When the aqueous equilibrium [TaF4(OH)2]⁻ ⇌ [TaOF4(OH)]²⁻ + H⁺ is calculated with ωB97M-V/SMD//B3LYP-D4 with 12 explicit outer waters (remark: this method missed its lab check; the method's mean absolute error on like measurements is 1.6 log units), the pKa at 25 °C is 4.8 and the standard Gibbs energy of reaction at 25 °C is 27.2 kJ/mol. When H⁺ release from aqueous [Pt(OH)(H2O)3]⁺ to form dissolved [Pt(OH)2(H2O)2] is calculated with LC-ωPBE-D3(BJ)/SMD//B3LYP-D4 with no outer waters and a literature proton hydration energy (remark: the same calculation in ωB97M-V/SMD missed its lab check; the method's mean absolute error on like measurements is 4.1 log units), the pKa at 25 °C is 4.2.